{"compound": "Ni3CuN", "space_group": "Pm-3m", "method": "r2SCAN meta-GGA", "bulk modulus [GPa]": 219}
{"compound": "tetragonal Ag8Mg15Al8GeTe32", "space_group": "I-4, no. 82", "method": "r2SCAN meta-GGA", "bulk modulus [GPa]": 41}
{"compound": "cubic Tb4Rh7As6", "space_group": "Im-3m, no. 229", "method": "r2SCAN meta-GGA", "bulk modulus [GPa]": 150}
{"compound": "monoclinic ZnAlGeAs3", "space_group": "Cm, no. 8", "method": "r2SCAN+rVV10", "bulk modulus [GPa]": 73}
{"compound": "half-Heusler LiInSn", "method": "r2SCAN meta-GGA", "bulk modulus [GPa]": 40}
{"compound": "monoclinic CuGeSiP3", "space_group": "Cm, no. 8", "method": "DFT-LDA", "bulk modulus [GPa]": 102}
{"compound": "Ag2CdSiTeS3", "space_group": "Cm", "method": "r2SCAN meta-GGA", "bulk modulus [GPa]": 52}
{"compound": "tetragonal Ba6Ga2O8(O2)", "space_group": "I4/m, no. 87", "method": "r2SCAN meta-GGA", "bulk modulus [GPa]": 70}
{"compound": "Mo6Co7 μ phase", "method": "r2SCAN meta-GGA", "bulk modulus [GPa]": 236}
{"compound": "orthorhombic YGe2", "space_group": "Cmmm, no. 65", "method": "DFT (PBEsol)", "bulk modulus [GPa]": 79}
{"compound": "monoclinic Ca2RhSi2", "space_group": "C2/m, no. 12", "method": "r2SCAN meta-GGA", "bulk modulus [GPa]": 68}
{"compound": "orthorhombic Pd5Al2Si", "space_group": "Pbam, no. 55", "method": "DFT-LDA", "bulk modulus [GPa]": 193}
{"compound": "pyrochlore bismuth tin oxide", "space_group": "Fd-3m, no. 227", "method": "r2SCAN+rVV10", "bulk modulus [GPa]": 180}
{"compound": "orthorhombic RuNbO4", "space_group": "Cmmm, no. 65", "method": "r2SCAN meta-GGA", "bulk modulus [GPa]": 246}
{"compound": "Zr5CuPb3", "space_group": "P63/mcm", "method": "r2SCAN meta-GGA", "bulk modulus [GPa]": 110}
{"compound": "monoclinic AgPtO2", "space_group": "P2/m, no. 10", "method": "r2SCAN meta-GGA", "bulk modulus [GPa]": 141}
{"compound": "orthorhombic Cd2BeTe3", "space_group": "Cmc21, no. 36", "method": "r2SCAN+rVV10", "bulk modulus [GPa]": 48}
{"compound": "weberite-type Ho3TaO7", "method": "r2SCAN meta-GGA", "bulk modulus [GPa]": 157}
{"compound": "monoclinic ordered Mg1.5Hg0.5Rh", "space_group": "C2/m, no. 12", "method": "r2SCAN meta-GGA", "bulk modulus [GPa]": 105}
{"compound": "orthorhombic Ce2Ga3Sn3", "space_group": "Pmmm, no. 47", "method": "r2SCAN meta-GGA", "bulk modulus [GPa]": 60}
{"compound": "cubic In27AsP26", "space_group": "F-43m, no. 216", "method": "r2SCAN+rVV10", "bulk modulus [GPa]": 70}
{"compound": "orthorhombic Nb12InSn3", "space_group": "Pmmm, no. 47", "method": "DFT (PBEsol)", "bulk modulus [GPa]": 174}
{"compound": "Ba2Ru7O18", "space_group": "P-1", "method": "r2SCAN+U", "bulk modulus [GPa]": 134}
{"compound": "triclinic Cu4O(PO4)2", "space_group": "P-1, no. 2", "method": "r2SCAN meta-GGA", "bulk modulus [GPa]": 84}
{"compound": "double perovskite Ba2TmNbO6", "method": "r2SCAN+rVV10", "bulk modulus [GPa]": 160}
{"compound": "cubic Eu3InO", "space_group": "Pm-3m, no. 221", "method": "r2SCAN+rVV10", "bulk modulus [GPa]": 53}
{"compound": "monoclinic Ti5Te8", "space_group": "C2/m, no. 12", "method": "r2SCAN meta-GGA", "bulk modulus [GPa]": 47}
{"compound": "orthorhombic ZrPd2Zn", "space_group": "Pmmn, no. 59", "method": "r2SCAN meta-GGA", "bulk modulus [GPa]": 158}
{"compound": "orthorhombic PrMnSi2", "space_group": "Cmcm, no. 63", "method": "r2SCAN meta-GGA", "bulk modulus [GPa]": 83}
{"compound": "Tl2TiO3", "space_group": "Pnma", "method": "r2SCAN+rVV10", "bulk modulus [GPa]": 34}
{"compound": "Hf6Zn6N", "space_group": "Fd-3m", "method": "r2SCAN+rVV10", "bulk modulus [GPa]": 134}
{"compound": "rhombohedral Ca2Mg3Al", "space_group": "R-3m, no. 166", "method": "r2SCAN+rVV10", "bulk modulus [GPa]": 37}